Task: estimate the r2SCAN result for AgPbBi (space group C2/m) (remark: doubtful: the cells may differ in a second way, such as a distortion that only some of them made, so their differences needn't come from the stated change).
Answer: ⟨d_NN⟩ (Pb site, 8-fold coordination) 3.263 Å